[PBEsol] orthorhombic Ag1 Al1 Cu1 Ni1 (Pmmm): heat of formation = -0.18 eV per atom
[r2SCAN+SOC] cubic Mg1 Mo5 Se8 (F-43m): heat of formation = -0.39 eV per atom
[LDA] orthorhombic Hf2 O6 Pb1 Sr1 (Pmma), Pmma ordered phase, 67% dissimilar pairs (remark: doubtful: it includes the strain energy of another functional's geometry): heat of formation = -3.43 eV per atom
[r2SCAN+rVV10] trigonal Nb1 Pt2 Se5 Te1 (P3m1): heat of formation = -0.53 eV per atom
[SevenNet-0 (machine-learned potential)] Ta4Pd (I4/m) (remark: doubtful: it relaxed to a cell whose proportions differ from the given one's by over 8%): heat of formation = -0.17 eV per atom
[LAK] trigonal Cu4 In3 Sn3 (P3m1) (remark: doubtful: it includes the strain energy of another functional's geometry): heat of formation = 0.09 eV per atom
[SevenNet-l3i5 (machine-learned potential)] Au2GaAl2 (Cmc21) (remark: doubtful: it relaxed to a cell whose proportions differ from the given one's by over 8%): heat of formation = -0.29 eV per atom
[r2SCAN-L] Zr3Cu4SiGe (P-6) (remark: doubtful: it includes the strain energy of another functional's geometry): heat of formation = -0.49 eV per atom
[MACE-MPA-0 (machine-learned potential)] orthorhombic Ba3 Ni1 (Cmmm): heat of formation = 0.06 eV per atom
[HSE06] La4PtCu2Pd (Pmm2): heat of formation = -0.65 eV per atom
[LAK] tetragonal Al1 Ca2 Cu3 Pb4 (P-4m2) (remark: doubtful: it includes the strain energy of another functional's geometry): heat of formation = 0.01 eV per atom
[RPA@r2SCAN] tetragonal Ag1 Li1 O4 W1 (I-4) (remark: doubtful: it includes the strain energy of another functional's geometry): heat of formation = -1.78 eV per atom
[PET-OMAD-S (machine-learned potential)] rhombohedral As1 Be1 Cs4 P1 (R3m): heat of formation = -0.38 eV per atom
[rSCAN] cubic Ag1 H6 Mn1 Na1 (F-43m) (remark: doubtful: it includes the strain energy of another functional's geometry): heat of formation = 0.06 eV per atom
[SevenNet-l3i5 (machine-learned potential)] monoclinic Cd1 Mg6 Pd4 Si4 Zn1 (Cm): heat of formation = -0.40 eV per atom
[PET-MAD-S 1.6 (machine-learned potential)] tetragonal Hg1 Pb4 Se5 (I4/mmm): heat of formation = -0.56 eV per atom
[PET-OMat-S (machine-learned potential)] tetragonal Ag3 Ba2 In4 Li1 (P-4m2): heat of formation = -0.30 eV per atom
[PBEsol] trigonal F6 Fr2 Hf1 (P-3m1): heat of formation = -3.45 eV per atom
[r2SCAN] Ag12Al5Sn (P-62m): heat of formation = -0.01 eV per atom
[SCAN+rVV10] rhombohedral Ga1 N1 Ti6 (R-3) (remark: doubtful: it includes the strain energy of another functional's geometry): heat of formation = -0.71 eV per atom
[MACE-MPA-0 (machine-learned potential)] orthorhombic Be3 Mg1 Se1 Te3 (Amm2): heat of formation = -0.46 eV per atom
[HSE06] K2ZrTaC6 (Fm-3m): heat of formation = 1.78 eV per atom
[PBEsol] cubic C1 Co6 Hf2 (Fm-3m), moments aligned ferromagnetically: heat of formation = -0.44 eV per atom
[optB88-vdW] trigonal Pt1 Se4 Ti1 (P-3m1) (remark: doubtful: it includes the strain energy of another functional's geometry): heat of formation = -0.77 eV per atom